First-principles data

TaWMo2Se8 in P3m1
functional: rev-vdW-DF2
density of states within about 0.4 eV of the Fermi energy: 0.204 states/eV per atom

TiMn2 in P63/mmc
functional: DFT (LDA)
density of states within about 0.4 eV of the Fermi energy: 1.260 states/eV per atom

filled skutterudite Fe4LaP12
functional: DFT-r2SCAN
remark: doubtful
density of states within about 0.4 eV of the Fermi energy: 0.282 states/eV per atom

monoclinic gold silver indium germanide AuAg9InGe in Pm, monoclinic, on the lattice of AuAg9InSn
functional: vdW-DF-cx
density of states within about 0.4 eV of the Fermi energy: 0.296 states/eV per atom

W2TiRuO8 in Cm
functional: DFT-PBEsol
density of states within about 0.4 eV of the Fermi energy: 0.289 states/eV per atom

GeSi2C3 in C2/m
functional: optB86b-vdW
density of states within about 0.4 eV of the Fermi energy: 0.174 states/eV per atom

rhombohedral barium molybdenum sulfide BaMo6S8 in R-3, rhombohedral, -1.5% biaxial strain in the (0001) plane
functional: BLYP
density of states within about 0.4 eV of the Fermi energy: 0.491 states/eV per atom

cubic iron aluminum oxide FeAl2O4 in Fd-3m, cubic, -2% uniaxial strain along [110]
functional: DFT-PBE
remark: doubtful: the average over energy may be far from the value at the Fermi level itself, and can even change the other way
density of states within about 0.4 eV of the Fermi energy: 0.393 states/eV per atom